{"formula": "cubic Au₃Mg", "sg": "Pm3̄m, No. 221", "xc": "SCAN", "elastic constant C44 [GPa]": 28.12, "Poisson's ratio (Hill average)": 0.419, "longitudinal speed of sound in a polycrystal [km/s]": 3.309, "transverse speed of sound in a polycrystal [km/s]": 1.232, "elastic Debye temperature [K]": 162.8}
{"formula": "tetragonal Ti₄CP", "sg": "I4̄m2, No. 119", "xc": "SevenNet-l3i5 (machine-learned potential)", "elastic constant C44 [GPa]": 26.89}
{"formula": "rhombohedral PbZnS₂", "sg": "R3̄m, No. 166", "xc": "DFT (PBEsol)", "elastic constant C44 [GPa]": 43.75, "Poisson's ratio (Hill average)": 0.329, "longitudinal speed of sound in a polycrystal [km/s]": 4.298, "transverse speed of sound in a polycrystal [km/s]": 2.169, "elastic Debye temperature [K]": 264.7}
{"formula": "NaAg3Cl4", "sg": "P-43m", "xc": "DFT (PBE)", "elastic constant C44 [GPa]": 4.79}